Q: What does DFT (r2SCAN) give for rock-salt indium mononitride (space group Fm-3m)?
A: The longitudinal sound velocity v_l (polycrystalline) is 6.269 km s⁻¹, the polycrystalline shear wave velocity is 3.599 km s⁻¹ and the elastic Debye temperature θ_D is 510.6 K.
In experiments on InN (P63mc), the Debye temperature is 660 K (calorimetric, fit over narrow temperature range, heat capacity Debye fit).

Q: What does SCAN+rVV10 give for Cl4Cs2I2Sn (space group I4/mmm)?
A: The m_h* (harmonic average over directions) is 1.319 mₑ.

Task: estimate the DFT (PBEsol) result for the (11-20) surface of Nb4V2Mo3 (space group P-3m1) (9.0 Å film).
Answer: workfunction 4.6 eV

Task: estimate the PET-MAD-S 1.6 (machine-learned potential) result for Ir2RhS8 (space group P-1).
Answer: polycrystalline shear wave velocity 3.296 km s⁻¹ and elastic Debye temperature θ_D 424.6 K